Zr2KCO2 in P-3m1 by r²SCAN → cell volume per atom 13.9 A^3/atom
Pt2NiK2Te4 in Fmmm by HSE06 → calculated band gap 0.89 eV
Ti2CoBaO6 in Pmmm by r2SCAN+U → net spin moment 0.00 Bohr magnetons per atom
ZrCd3Se2Cl6 in P2 by HSE06+D3 → calculated smallest direct gap 2.62 eV, ρ 4.04 g cm⁻³, signed distance to the hull of all other phases (positive above) 34 meV per atom
Zr2AsS in R-3m by r2SCAN+rVV10 → E_f -1.47 eV per atom
Cs2GeCl4 in Fmm2 by r2SCAN+rVV10 → lowest zone-center optical phonon frequency 40 cm-1, highest phonon frequency at Γ with the non-analytical term correction 268 cm-1
Mg2P2Se6 in R-3 by r²SCAN → DOS effective mass of electrons m_de 3.08 m_e, electron effective mass in the lightest direction 0.46 m_e, vertical energy gap from the conduction band edge to the next band up 0.11 eV, DOS effective mass m_d* for holes 4.10 m_e, minimum eigenvalue of the hole effective-mass tensor 0.69 m_e, VB1–VB2 splitting at the VBM 0.44 eV
Cd3Pt in P4/mmm by r2SCAN, for the best-conducting or the mean polarisation → ħω_p of the lowest plasmon (most conductive polarisation or polarisation average) 8.65 eV